DFT results

Pd3ZnIn2 (No. 123), (101) facet, t_film = 12.0 Å / HSE06 / mean density of states in a window of roughly ±0.2 eV centred on EF: 0.283 states/eV per atom
MgZr (P4/nmm), (110) surface, 10.8 Å film / r²SCAN / mean density of states in a window of roughly ±0.2 eV centred on EF: 1.041 states/eV per atom
ScW (P4/nmm), (001) surface, 15.0 Å film / r²SCAN / mean density of states in a window of roughly ±0.2 eV centred on EF: 0.742 states/eV per atom
VFe2Pt2, (001) film, ~8 Å thick ({110} of the parent tetragonal lattice), outermost Pt replaced by Ir / PBEsol (remark: doubtful) / mean density of states in a window of roughly ±0.2 eV centred on EF: 1.232 states/eV per atom / spin polarization ratio near the Fermi energy: -24.14 % / max. atomic spin moment ms: 2.695 μB
Zr3FeAl3Si2 (No. 189), (10-10) facet, t_film = 11.4 Å / r²SCAN+rVV10 / mean density of states in a window of roughly ±0.2 eV centred on EF: 0.374 states/eV per atom
MgPd5Al4 (P4/mmm), (110) surface, 8.6 Å film / HSE06 / mean density of states in a window of roughly ±0.2 eV centred on EF: 0.329 states/eV per atom
WMoGe2, (11-20) film, ca. 10 Å thick, outermost germanium exchanged for carbon / PBEsol / mean density of states in a window of roughly ±0.2 eV centred on EF: 0.516 states/eV per atom
W2Ga2Al7, (010) film, ~12 Å thick, indexed on the ordered crystal's axes / r²SCAN / mean density of states in a window of roughly ±0.2 eV centred on EF: 0.465 states/eV per atom
CaBe2Ge2-type SrPd2Sb2, (100) facet, t_film = 9.3 Å / PBEsol / mean density of states in a window of roughly ±0.2 eV centred on EF: 0.458 states/eV per atom
Mg4Rh2Ag3 (P-3m1), (10-10) surface, 15.4 Å film / r²SCAN / mean density of states in a window of roughly ±0.2 eV centred on EF: 0.361 states/eV per atom
Zr6PtPd (I4/mmm), (100) surface, 4.7 Å film / PBEsol (remark: doubtful) / mean density of states in a window of roughly ±0.2 eV centred on EF: 1.107 states/eV per atom
TaWMoSi6 (No. 107), (110) facet, t_film = 9.1 Å / r²SCAN+SOC (remark: doubtful) / mean density of states in a window of roughly ±0.2 eV centred on EF: 0.458 states/eV per atom
TiTaAlN (No. 187), (11-20) facet, t_film = 6.0 Å / HSE06 / mean density of states in a window of roughly ±0.2 eV centred on EF: 0.425 states/eV per atom
Co2Pt3Cu (No. 123) / HSE06 / mean density of states in a window of roughly ±0.2 eV centred on EF: 0.402 states/eV per atom / spin polarization ratio near the Fermi energy: -40.59 % / max. atomic spin moment ms: 2.403 μB
MgAg2Cu (No. 139), (100) facet, t_film = 6.0 Å / TM / mean density of states in a window of roughly ±0.2 eV centred on EF: 0.343 states/eV per atom
IrCo2 (No. 12), (001) facet, t_film = 11.6 Å / r²SCAN / mean density of states in a window of roughly ±0.2 eV centred on EF: 0.929 states/eV per atom / spin polarization ratio near the Fermi energy: -51.81 % / max. atomic spin moment ms: 2.035 μB
SrSc4Zn5, (110) film, about 7 Å thick (on the ordered crystal's own axes) / LDA / mean density of states in a window of roughly ±0.2 eV centred on EF: 0.960 states/eV per atom
Fe3PtPd2 (No. 47) / BEEF-vdW / mean density of states in a window of roughly ±0.2 eV centred on EF: 0.619 states/eV per atom / spin polarization ratio near the Fermi energy: -52.65 % / max. atomic spin moment ms: 2.941 μB
RhNi3 (No. 194), (0001) facet, t_film = 4.1 Å / v2-sregTM / mean density of states in a window of roughly ±0.2 eV centred on EF: 1.210 states/eV per atom / spin polarization ratio near the Fermi energy: -70.12 % / max. atomic spin moment ms: 0.925 μB
ZrAuGa, (11-20) film, about 9 Å thick, with Cu for the outermost Au / PBEsol / mean density of states in a window of roughly ±0.2 eV centred on EF: 0.939 states/eV per atom
ScCo6Ge6 (No. 191), (10-11) facet, t_film = 11.3 Å / HSE06 / mean density of states in a window of roughly ±0.2 eV centred on EF: 0.334 states/eV per atom
Zr2IrP (No. 11), (001) facet, t_film = 7.1 Å / PBEsol / mean density of states in a window of roughly ±0.2 eV centred on EF: 0.459 states/eV per atom
PdCuIn4 (No. 97), (100) facet, t_film = 6.6 Å / HSE06 (remark: doubtful) / mean density of states in a window of roughly ±0.2 eV centred on EF: 0.356 states/eV per atom
Sr4AuGa (No. 123), (110) facet, t_film = 5.4 Å / PBEsol / mean density of states in a window of roughly ±0.2 eV centred on EF: 0.866 states/eV per atom